MnAu₅Cu (space group P4/mmm), neutral vacant Cu site (VCu), calculated in a cell of 28 atoms by r2SCAN => average DOS within approximately ±0.4 eV of the Fermi level 0.256 states/eV per atom, electron spin polarization in an energy window around EF -6.32 %, total spin magnetic moment of the cell 19.17 μ_B, largest on-site spin moment 4.504 μ_B